{"formula": "SrAgSn", "sg": "#194", "xc": "r2SCAN meta-GGA", "total magnetic moment per atom [Bohr magnetons per atom]": 0.17}